Calculations on rhombohedral intermetallic BaLa2Rh9 in R-3m with r2SCAN yield an atomic volume of 18 A^3/atom.
With r2SCAN+rVV10, we obtain for Ba6AsTe2At3 in C2/m a ρλ figure of merit along the worst transport axis of 41.3 ×10⁻¹⁶ Ω m².
Calculations on BaGa4 in I4/mmm with r2SCAN yield a reflectance at 450 nm of 62 %, a reflectance at 550 nm of 57 %, a reflectance at 633 nm of 58 % and a reflectance at 650 nm of 58 %.
Calculations on tetragonal lanthanum iridium platinum antimonide (La2Ir3PtSb4) in P-4m2 with r2SCAN yield a N(EF) with SOC of 0.60 per eV per atom.
With r2SCAN, we obtain for Mg5ZnGa in P4/mmm (remark: metallic, and in good metals electrons carry most of the heat) a Pugh ratio (K/G) of 2.03, a longitudinal elastic wave velocity (vl) of 5.01 km/s, a shear-wave speed cs of 2.73 km/s, a mean acoustic wave velocity of 3.05 km/s, a θD of 329 K and a minimum phonon thermal conductivity of 0.77 W/(m K).
Calculations on Ce2FeO5 in Pnma with r2SCAN+U yield a net spin moment of 0.0 μB/atom.
With r2SCAN, we obtain for monoclinic hafnium niobium carbide (Hf5NbC5) in C2/m a reflectance at 450 nm of 42 %, a reflectance at 550 nm of 46 %, a reflectance at 633 nm of 49 % and a reflectance at 650 nm of 49 %.
Calculations on orthorhombic zinc tantalum nitride (Zn2TaN3) in Cmc21 with r2SCAN yield a bulk elastic modulus of 157 GPa.
Calculations on hexagonal barium titanium oxide (BaTiO3) in P63/mmc with r2SCAN yield a principal EFG component Vzz at the Ti site of -1.11 ×10²¹ V/m², a (Vxx − Vyy)/Vzz at the Ti site of 0.00, an absolute value of the nuclear quadrupole coupling constant of titanium of 6.64 MHz and a highest-frequency Ti NQR line of 1.42 MHz.
Calculations on hexagonal gadolinium zinc germanide (Gd2Zn6Ge3) in P-62m with r2SCAN yield a real part of the dielectric function at 633 nm of 19 and an imaginary part of the dielectric function at 633 nm of 33.
Calculations on cubic intermetallic HfNiRhZn in F-43m with r2SCAN yield a 5d-projected electron count per Hf site in the occupied bands of 3.2, a hafnium 5d band centre (filled states only, Fermi level at zero) of -3.11 eV, a 3d-projected electron count per Ni site in the occupied bands of 8.9, a nickel 3d band centre (filled states only, Fermi level at zero) of -2.18 eV, a 4d-projected electron count per Rh site in the occupied bands of 8.4 and a rhodium 4d band centre (filled states only, Fermi level at zero) of -3.08 eV.
Calculations on CaLa3Mg2 in P4/mmm with r2SCAN yield a Fermi-level density of states of 0.65 per eV per atom.
Calculations on BaCa2Zn2Ga2 in R-3m with r2SCAN yield an elastic stiffness constant C11 of 80.9 GPa, an elastic stiffness constant C12 of 20.3 GPa, an elastic stiffness constant C13 of 22.7 GPa, an elastic stiffness constant C33 of 35.3 GPa, an elastic stiffness constant C44 of 22.5 GPa and an elastic stiffness constant C14 of 3.2 GPa.
Calculations on orthorhombic magnesium iron oxide (Mg3Fe2O7) in Cmc21 with r2SCAN+U yield a 3d-projected electron count per Fe site in the occupied bands of 5.6, a barycentre of the filled part of the Fe 3d band referenced to the valence band edge Ev of -5.93 eV, a 2p-projected electron count per O site in the occupied bands of 5.2 and a barycentre of the filled part of the O 2p band referenced to the valence band edge Ev of -2.89 eV.
With r2SCAN, we obtain for tetragonal intermetallic Cr2MnNi9 in P4/mmm a magnetic moment on the chromium atom of 2.47 Bohr magnetons and a magnetic moment on the manganese atom of 3.58 Bohr magnetons.
With r2SCAN+rVV10, we obtain for cubic Fr4H3F in Pm-3m an energy offset between the first and second valence bands of 0.00 eV.
Calculations on baylissite (K2Mg(CO3)2·4H2O) with r2SCAN+rVV10 yield an elastic stiffness constant C46 of -0.2 GPa.
With r2SCAN, we obtain for tetragonal intermetallic Hf3Mn2Ni in P4/mmm an elastic stiffness constant C11 of 320 GPa, an elastic stiffness constant C12 of 101 GPa, an elastic stiffness constant C13 of 92.6 GPa, an elastic stiffness constant C33 of 302 GPa, an elastic stiffness constant C44 of 51.2 GPa and an elastic stiffness constant C66 of 61.1 GPa.
With r2SCAN, we obtain for Y4N2S in C2/m a number of electrons outside the atoms per formula unit of 0.26.
With r2SCAN, we obtain for BaZnIn2Sn in I4mm a ρλ figure of merit along the worst transport axis of 58.6 ×10⁻¹⁶ Ω m².
With r2SCAN, we obtain for the Mössbauer hyperfine parameters of 99Ru in tetragonal intermetallic Sc4Ru3Cu in P4/mmm a site-averaged isomer shift δIS (rel. to Ru metal) of -0.05 mm/s.
Calculations on orthorhombic protactinium vanadium oxide (Pa2VO6) in Pnnm with r2SCAN yield a net spin moment of 0.3 μB/atom.
Calculations on Ba2PdUS5 in Cmc21 with r2SCAN+rVV10 yield an atomic volume of 25 A^3/atom.
With r2SCAN, we obtain for monoclinic intermetallic Ca2Ir2Zn3 in C2/m a real part of the dielectric function at 633 nm of -6.8 and an imaginary part of the dielectric function at 633 nm of 13.
With r2SCAN, we obtain for rhombohedral aluminum oxide (Al2O3) in R-3 an elastic stiffness constant C15 of 7.6 GPa.
With r2SCAN, we obtain for triclinic LiEuP3O9 in P-1 a mean Bader charge on lithium atoms of 0.92 e, a mean Bader charge on europium atoms of 1.69 e, a mean Bader charge on phosphorus atoms of 3.87 e and a mean Bader charge on oxygen atoms of -1.58 e.
Calculations on orthorhombic titanium iron germanide (TiFe14Ge) in Cmmm with r2SCAN yield a Ti 3d PDOS at EF (states/eV/Ti atom) of 0.28, a Fe 3d PDOS at EF (states/eV/Fe atom) of 0.45, a Ge 4s PDOS at EF (states/eV/Ge atom) of 0.026 and a Ge 4p PDOS at EF (states/eV/Ge atom) of 0.19.
Calculations on orthorhombic Cs2HgBr3Cl in Immm with r2SCAN+rVV10 yield an energy above the hull (EAH) of 8 meV per atom, an atomization energy per atom of 2.67 eV atom⁻¹, a ρ_calc of 4.70 g cm⁻³ and a ΔEf with SOC of -1.510 eV atom⁻¹.
With r2SCAN, we obtain for tetragonal SrNiAsH in P4/nmm a mean Bader charge on strontium atoms of 1.46 e, a mean Bader charge on nickel atoms of 0.02 e, a mean Bader charge on arsenic atoms of -0.73 e and a mean Bader charge on hydrogen atoms of -0.74 e.
With r2SCAN+U, we obtain for monoclinic zinc nickel iridium oxide (Zn2NiIrO6) in P21/c a mean atoms-in-molecules (AIM) basin volume for Zn of 9.0 Å3, a mean atoms-in-molecules (AIM) basin volume for Ni of 8.6 Å3, a mean atoms-in-molecules (AIM) basin volume for Ir of 10.5 Å3 and a mean atoms-in-molecules (AIM) basin volume for O of 10.6 Å3.
With r2SCAN+rVV10, we obtain for triclinic C32H24N2O2 in P-1 an atomic volume of 9 A^3/atom.
Calculations on orthorhombic lanthanum tin carbide (La5Sn2C2) in Pbam with r2SCAN yield a net spin moment of 0.0 μB/atom.